DFT results

With DFT (PBEsol), we obtain for tetragonal Sr3SiO5 (I4/mcm) a highest zone-centre vibration of the computed cell of 922.3 cm⁻¹.

With MACE-MPA-0 (machine-learned potential), we obtain for cubic intermetallic RuIr3 (Pm-3m) a highest zone-centre vibration of the computed cell of 205.1 cm⁻¹.

With MACE-MPA-0+D3(BJ) (machine-learned potential), we obtain for In2GaAlAs2P2 (Cm) a highest zone-centre vibration of the computed cell of 401.2 cm⁻¹ and an energy of mixing from In2GaAlAs4 and In2GaAlP4 in the Cm structure of -5.630 meV/atom.

Calculations on orthorhombic Au2MnZrSe4 (gold manganese zirconium selenide) (Fmm2) with PET-OMat-S+D3(BJ) (machine-learned potential) yield a highest zone-centre vibration of the computed cell of 256.5 cm⁻¹.

With PET-MAD-S 1.6 (machine-learned potential), we obtain for monoclinic ordered Mg0.6Zn0.1Cd0.3 (Cm) a highest zone-centre vibration of the computed cell of 295.1 cm⁻¹.

With DFT (r2SCAN), we obtain for In5GaAs6 (P31m) a highest zone-centre vibration of the computed cell of 240.7 cm⁻¹ and an energy of mixing from InAs and GaAs in the P63mc structure of 6.308 meV/atom.

Calculations on Rb2NaRhI2Br4 (C2/m) with DFT (LDA) yield a highest zone-centre vibration of the computed cell of 258.7 cm⁻¹.

With PET-OMat-S (machine-learned potential), we obtain for orthorhombic intermetallic Ta2Al3Co3 (C222) a highest zone-centre vibration of the computed cell of 393.6 cm⁻¹.